First-principles data

| formula | system | theory | remark | direct MPE hole capture cross section at room temperature (initial charge -2) [cm²] | direct MPE hole capture cross section at 150 K (initial charge -2) [cm²] | direct MPE hole capture cross section at 450 K (initial charge -2) [cm²] | Cp (300 K, direct multiphonon capture, defect charge q = -2 before capture) [cm³/s] | local Arrhenius activation energy of the cross-section for capturing a hole at charge -2, near 300 K [eV] |
|---|---|---|---|---|---|---|---|---|
| beta-Si3N4 | carbon-boron pair (C_N–B_Si), on the N site with 3 Si neighbours at a mean 1.74 Å, net spin 1 μB at charge -1 and 0 μB at charge -2, in a metastable form at charge -1 | HSE06 + one-dimensional multiphonon theory | the pair isn't bound at some charges; from an extrapolated curve; other routes probably dominate; such values missed their lab check badly, and real capture can be far faster | 1.2e-21 | 1.2e-21 | 2.8e-21 | 1.4e-14 | 0.03 |